r²SCAN predicts that the (2-10) facet of Ag7CuGa8Se8S8 in P1 has a surface energy of 0.40 J/m2.
r²SCAN gives CdZn4O5 in I-4m2 a net moment of 0.00 μB/atom.
r2SCAN+rVV10 predicts that Sr2Pd3In in R-3m has a density of 7.83 g/cm³, an energy above competing phases of 12 meV/atom, a cohesive energy of 3.99 eV/atom and a states at Fermi level of 0.43 per eV per atom.
r²SCAN predicts that the (110) surface of NpNi4Pt in F-43m has a work function of 3.67 eV.
GGA-PBEsol predicts that La36NbW5O72 in P-1 has a volume of 15.7 Å³/atom.
HSE06, as a correction to r2SCAN+rVV10 predicts that the (001) surface of InSbSe3 in Pnma has an ionisation energy by HSE06 at the most stable face of 5.90 eV and an electron affinity by HSE06 of 4.41 eV.
the study of doping limits (r2SCAN, against HSE06's band edges) gives Cd4ZnTe5 in I-4 a p-type doping limit above the valence-band top of -0.30 eV and a n-type doping limit below the conduction-band bottom of -0.29 eV.
r²SCAN gives BeHf6N4 in Cmcm a volume of 13.2 Å³/atom.
a search for surface states (r2SCAN+rVV10) predicts that Al2SbAs in P-4m2 (remark: may differ on a face or cut of like energy) has a calculated semilocal surface band gap of 0.94 eV.
r²SCAN predicts that Mg3V2O8 in C2/m has a density of 3.21 g/cm³, an energy above competing phases of 118 meV/atom and a cohesive energy of 5.58 eV/atom. When Mg3V2O8 (orthorhombic, Cmce) is measured, the density is 3.473 g/cm³ (calculated crystallographic density).
r2SCAN+rVV10 predicts that GaAsSe in Pbam has a volume of 24.3 Å³/atom.
r2SCAN+U+rVV10 gives the (121) facet of perovskite InCrO3 a semilocal electron affinity of 4.31 eV and a semilocal ionisation energy of 6.30 eV.
r²SCAN predicts that MnPd6Bi in P4/mmm has an energy of formation of -0.31 eV/atom.
r²SCAN predicts that MnPd5 in P-62m has a volume of 15.0 Å³/atom.
r²SCAN gives YPt2In in P6_3/mmc a mean energy of a set of vacancies of 1.58 eV.
GGA-PBEsol predicts that a dilute Co solute in CoCu47Sn16 in Cm has a heat of solution of the dopant of 0.31 eV, a heat of solution of the dopant at saturation of 0.51 eV, a change of volume by one atom of the dopant of -2.7 Å³ and a binding energy of the dopant with a vacancy of 0.06 eV.